Computed values

Within r2SCAN+rVV10, ferroelectric orthorhombic (Pca2_1) Hf₀.₅Zr₀.₅O₂(111) sandwiched between short-circuited Rh(111) electrodes (6 cation planes thick, ordered alloy, fcc Rh strained to fit the film, abrupt single-domain model, polarization counted from cubic fluorite, with 1 O added for each outermost cation at its top interface, polarized toward the top interface, at the interface that the polarization points away from) (remark: not checked against measurements) is found to have a d_int (last cation plane of the film to first plane of the electrode) of 2.88 angstrom, an electrode rumpling (first atomic layer) of 0.17 angstrom, a Q_Bader/A of the electrode's nearer half of 1.16 e/nm², a mean O Bader charge (outermost O sites of the film) of -1.22 e and a furthest extent of the film's oxygen beyond its last cation layer towards the electrode of 1.01 angstrom.